We ran PBEsol on the Σ97 (978)[11-2] symmetric tilt grain boundary in bcc W (remark: the same calculation in r2SCAN missed its lab check) and found that its GBE (grain boundary energy) is 2.620 J m⁻².
When the Σ17(223)[1-10] STGB in bcc Nb is calculated with RPBE (remark: the same calculation in r2SCAN missed its lab check), the GBE (grain boundary energy) is 0.901 J m⁻².
We ran PBEsol on the (211) twin boundary in monoclinic HfO2 (remark: not checked against measurements; may depend on the cell's size) and found that its GBE (grain boundary energy) is 1.551 J m⁻².
We ran PBEsol on the Σ19 (116)[1-10] symmetric tilt grain boundary in rock-salt TiN (remark: not checked against measurements) and found that its GBE (grain boundary energy) is 2.638 J m⁻².
We ran PBEsol on the Σ79 (11 1 6)[11-2] symmetric tilt grain boundary in bcc Ta (remark: the same calculation in r2SCAN missed its lab check) and found that its GBE (grain boundary energy) is 1.616 J m⁻².
When the Σ17 (530)[001] symmetric tilt grain boundary in C11b WSi2 is calculated with PBEsol (remark: not checked against measurements), the GBE (grain boundary energy) is 1.740 J m⁻².
When the fcc Au Σ5(210)[001] symmetric tilt grain boundary is calculated with r2SCAN (remark: this method missed its lab check), the grain boundary energy (γ_gb) is 0.393 J m⁻² and the excess volume per area, ΔV/A is 0.35 Å.
We ran PBEsol on a Σ17 symmetric tilt grain boundary with boundary plane (334) and tilt axis [1-10] in IrAl (CsCl structure) (remark: not checked against measurements) and found that its GBE (grain boundary energy) is 1.548 J m⁻².
When the asymmetric 38.8° grain boundary (-8 -11 10)/(16 -5 -2) (Σ95) in fcc Ir is calculated with RPBE (remark: not checked against measurements), the grain boundary energy (γ_gb) is 1.76 J m⁻².
When the Σ17(410)[001] symmetric tilt grain boundary of fcc copper is calculated with RPBE (remark: the same calculation in r2SCAN missed its lab check), the GBE (grain boundary energy) is 0.801 J m⁻².
When the asymmetric 90° grain boundary (0 0 -1)/(2 -1 0) in D022 Al3Ti is calculated with RPBE (remark: not checked against measurements), the grain boundary energy (γ_gb) is 1.27 J m⁻².
When the asymmetric 48.9° grain boundary (1 -4 0)/(-10 -2 7) (Σ51) in L12 Zr3Al is calculated with RPBE (remark: not checked against measurements; may depend on the cell's size), the grain boundary energy (γ_gb) is 0.95 J m⁻².
We ran RPBE on the Σ33(714) symmetric tilt grain boundary with a [11-2] tilt axis in BCC Mo (remark: the same calculation in r2SCAN missed its lab check) and found that its GBE (grain boundary energy) is 1.999 J m⁻².
When a (41-53) twin in MoP (WC prototype) is calculated with PBEsol (remark: not checked against measurements), the GBE (grain boundary energy) is 1.958 J m⁻².
When the (10-11)[1-210] symmetric tilt grain boundary in hcp Hf is calculated with PBEsol (remark: the same calculation in r2SCAN missed its lab check; sensitive to the k-points), the GBE (grain boundary energy) is 0.165 J m⁻².
We ran HSE06 on the Σ3 [1-10] (22-1)/(001) asymmetrical tilt grain boundary in diamond-structure carbon (remark: not checked against measurements; a lower structure may exist) and found that its GBE (grain boundary energy) is 3.766 J m⁻².